1. 4H-CSi, Ir_i, 4H polytype, charge +1, atom: Si with 3 C at 1.81 to 2.00 Å and 1 Ir at 2.18 Å, 2.2 Å from the defect: r2SCAN meta-GGA Bader charge of Si (ground state) 2.59 e, change in the Bader charge of Si (from the perfect crystal) -0.15 e